Calculated properties

[HSE06] monoclinic Rb2KUCl6 [C2/m]: sizes of the largest moments within atomic spheres (U) = 2.72 μB
[r2SCAN] trigonal Fe2Ga3 [P-3m1]: mean Bader charge (Fe) = -0.02 e, mean Bader charge (Ga) = 0.02 e
[r2SCAN] VW2Mo2 [C2/m]: nearest neighbours (Mo–Mo) = 2.67 Å, nearest neighbours (V–W) = 2.69 Å
[r2SCAN] ThZn2 [P6/mmm]: mean Bader basin volume (Th) = 24.9 Å³, mean Bader basin volume (Zn) = 19.7 Å³
[r2SCAN] orthorhombic MoCoNi14 [Amm2]: formation energy = 0.06 eV per atom
[r2SCAN] tetragonal TiPd3Al2 [P4/mmm]: plasma frequency = 5.20 eV, rms Fermi velocity = 5.17 ×10⁵ m/s, resistivity times mean free path = 10.4 ×10⁻¹⁶ Ω m², lowest plasma frequency = 3.75 eV, highest plasma frequency = 5.78 eV, resistivity times mean free path along best axis = 8.22 ×10⁻¹⁶ Ω m²
[r2SCAN] orthorhombic Ba2Pd5Ge4 [Cmce]: unscreened plasma energy of free electrons = 2.69 eV, least unscreened plasma energy over polarisations = 2.10 eV, lowest plasmon = 12.27 eV, plasmonic quality −ε1/ε2 at 633 nm = 0.06, sunlight absorbed by an opaque piece = 49 %, daylight through a 10 nm film = 37 %
[r2SCAN] orthorhombic C7H7N3 [Pca21]: r2SCAN gap without the coupling = 2.58 eV